the N-terminated rock-salt TaN(111) / fcc Al(111) junction, listed from the bottom up, matched at 13:16 surface cells, strained by up to 0.4%, each crystal's close-packed rows turned from the last one's by 14° by PBEsol + SOC + Landauer transport (remark: the same calculation in r2SCAN missed its lab check on sharp joins of pure metals; an idealized interface; a layer is distorted or partly rebuilt) → specific resistance 4.08 fΩ m², Landauer conductance per area 0.2112 ×10¹⁵ S/m²
the Σ21 (111) twist grain boundary in fcc Ag by LAK + Landauer transport (remark: the same calculation in r2SCAN missed its lab check) → specific resistance 0.0831 fΩ m², mean electron reflection probability 6.73 %, Landauer conductance per area 0.8095 ×10¹⁵ S/m²